r2SCAN with semicore states predicts that a Zn atom (bonded to 4 O at 1.93 to 2.03 Å) in amorphous InGaZnO4 (defect-free, quenched sample 5) (remark: such values missed their lab check; a learned potential made the glass) has a ⁶⁷Zn quadrupolar coupling constant C_Q of -21.6 MHz.
HSE06 on r2SCAN geometries predicts that a Zn atom (bonded to 5 O at 1.96 to 2.35 Å) in indium zinc oxide (amorphous, 2 In per 1 Zn) (defect-free, quenched sample 2) (remark: such values missed their lab check; a learned potential made the glass) has a ⁶⁷Zn quadrupolar coupling constant C_Q of 12.0 MHz.
r²SCAN predicts that a Zn atom (bonded to 4 O; 2.36 Å from the defect) at interstitial H (charge +1; as a hydroxyl; nearest metals Zn at 2.3 Å, Zn at 2.4 Å, Zn at 2.4 Å, Zn at 2.6 Å and Zn at 2.6 Å) in indium zinc oxide (amorphous, 1 In per 3 Zn) (remark: such values missed their lab check; a learned potential made the glass) has a ⁶⁷Zn quadrupolar coupling constant C_Q of 12.1 MHz and an EFG asymmetry parameter η of 0.85.
r²SCAN predicts that a Zn atom (bonded to 4 O; to 3 O without the defect; 3.13 Å from the defect) at an O vacancy holding two H (charge +2; as one H on metal and a hydroxyl; the missing O was bonded to 1 In and 3 Zn; nearest metals Zn at 1.9 Å, Zn at 2.0 Å, Zn at 2.4 Å, In at 2.6 Å and Ga at 3.1 Å) in In-Ga-Zn oxide (amorphous, 1:1:4 metal atomic ratio) (remark: such values missed their lab check; a learned potential made the glass) has a ⁶⁷Zn quadrupolar coupling constant C_Q of 30.8 MHz and an EFG asymmetry parameter η of 0.72.
HSE06 on r2SCAN geometries gives a Zn atom (bonded to 5 O; 3.65 Å from the defect) at interstitial H (charge -1; as a hydroxyl; nearest metals Zn at 2.3 Å, Ga at 2.3 Å, Zn at 2.6 Å, Zn at 2.7 Å and In at 2.7 Å) in In-Ga-Zn oxide (amorphous, 4:2:3 metal atomic ratio) (remark: such values missed their lab check; a learned potential made the glass; metals trap two of the electrons, and in HSE06 such forms are almost never as stable as charge +1; the sign means little, as η is near 1) a ⁶⁷Zn quadrupolar coupling constant C_Q of -10.3 MHz.
LAK on r2SCAN geometries gives a Zn atom (bonded to 4 O; to 5 O without the defect; 2.57 Å from the defect) at an O vacancy (charge 0; the missing O was bonded to 1 In, 2 Ga and 1 Zn; nearest metals Ga at 1.6 Å, In at 1.7 Å, Ga at 2.5 Å, Zn at 2.6 Å and In at 3.8 Å) in In-Ga-Zn oxide (amorphous, 1:2:1 metal atomic ratio) (remark: such values missed their lab check; a learned potential made the glass; the sign means little, as η is near 1) a ⁶⁷Zn quadrupolar coupling constant C_Q of 13.6 MHz.
r²SCAN predicts that a Zn atom (bonded to 5 O at 2.02 to 2.24 Å) in amorphous In-Ga-Zn oxide (In:Ga:Zn = 5:1:6) (defect-free, quenched sample 2) (remark: such values missed their lab check; a learned potential made the glass) has a ⁶⁷Zn quadrupolar coupling constant C_Q of 17.1 MHz and an EFG asymmetry parameter η of 0.41.
r²SCAN predicts that a Zn atom (bonded to 4 O; 3.44 Å from the defect) at interstitial H (charge -1; as H on metal; nearest metals Zn at 1.6 Å, Zn at 1.7 Å, Zn at 3.2 Å, Zn at 3.2 Å and Zn at 3.2 Å) in gallium zinc oxide (amorphous, 1 Ga per 5 Zn) (remark: such values missed their lab check; a learned potential made the glass; usually not the lowest form at this charge) has a ⁶⁷Zn quadrupolar coupling constant C_Q of -14.5 MHz and an EFG asymmetry parameter η of 0.32.